DFT results

an intermediate of the gas-phase ligand exchange V(N(CH3)2)4 + AlH3 → VH(N(CH3)2)3 + AlH2(N(CH3)2), doublet, with both the old and the new bonds / ωB97X-D3(BJ) / V-N distance (bond that the reaction breaks) 2.06 Å / V-N Mayer bond order (bond that the reaction breaks) 0.55 / Al-H distance (bond that the reaction breaks) 1.65 Å / Al-H Mayer bond order (bond that the reaction breaks) 0.62 / V-H distance (bond that the reaction forms) 1.96 Å / V-H Mayer bond order (bond that the reaction forms) 0.33